low-density non-crystalline InGaZnO₄ (mass density 5.53 g/cm³), O vacancy holding one H (charge 0; as H on metal; the missing O was bonded to 3 In and 1 Ga; nearest metals In at 1.9 Å, Zn at 2.1 Å, In at 2.3 Å, Ga at 3.0 Å and Ga at 3.5 Å) by HSE06 on r²SCAN geometries (remark: not checked against measurements; a learned potential made the glass; this form is never the stable one in HSE06) → standard deviation of the full EPR spectrum due to In, Ga and H hyperfine splittings 435.0 mT, root-mean-square width of the entire electron spin resonance spectrum arising from indium, gallium and hydrogen hyperfine interactions (neglecting the nucleus that broadens it most) 59.5 mT, spin participation number divided by the number of atoms in the cell (N ≈ 170) 0.037